Computed values

Formula  Functional  Remark  Thermochemical threshold energy at 0 K [eV]
gas-phase electron-impact dissociative ionization e + BCl3(NH3) → BCl3⁺ + NH3 + 2e  r2SCAN-D4//ωB97X-D3(BJ)  not checked against measurements  12.09